DFT-r2SCAN gives Nb3VRu2 in Cmmm a ρ × λ (worst axis) of 19.9 ×10⁻¹⁶ Ω m². DFT-r2SCAN gives Yb3Re2O10 in C2/m a ρ × λ (worst axis) of 150 ×10⁻¹⁶ Ω m² and a degree of spin polarization of the current of -99 %. DFT-r2SCAN gives CaIr2Al2 in P4/mbm a ρ × λ (worst axis) of 17.5 ×10⁻¹⁶ Ω m². r²SCAN+rVV10 gives Sr2La4Bi3N2 in I4/mmm a ρ × λ (worst axis) of 859 ×10⁻¹⁶ Ω m². DFT-r2SCAN predicts that V4Si2C in Pbam has a ρ × λ (worst axis) of 25.1 ×10⁻¹⁶ Ω m². DFT-r2SCAN gives Ca3Ir2Al2 in Pbcm a ρ × λ (worst axis) of 46.1 ×10⁻¹⁶ Ω m². DFT-r2SCAN gives NiPtZn in Cm a ρ × λ (worst axis) of 13.9 ×10⁻¹⁶ Ω m² and a degree of spin polarization of the current of 57 %. DFT-r2SCAN predicts that Ba2PtIn in Amm2 has a ρ × λ (worst axis) of 60.8 ×10⁻¹⁶ Ω m². r²SCAN+rVV10 gives Cu2SnTe3 in Imm2 a ρ × λ (worst axis) of 392 ×10⁻¹⁶ Ω m². r²SCAN+rVV10 gives LaYGeSe in R3m a ρ × λ (worst axis) of 102 ×10⁻¹⁶ Ω m². DFT-r2SCAN predicts that Ca2In3Si2 in C2/m has a ρ × λ (worst axis) of 26.1 ×10⁻¹⁶ Ω m². DFT-r2SCAN predicts that Mn2NbAl in P4/mmm has a ρ × λ (worst axis) of 15.4 ×10⁻¹⁶ Ω m² and a degree of spin polarization of the current of 42 %.